Simulation summary

Compound	Functional	Remark	Site-to-site standard deviation of the 0/-2 thermodynamic transition level (sites beside voids) [eV]
interstitial molecular O2 in amorphous In-Ga-Zn-O with In:Ga:Zn of 5:1:3	HSE06 (relaxed in HSE06)	a learned potential made the glass; not checked against measurements, and a related check on crystals missed; the sites that gave a value needn't be typical	0.33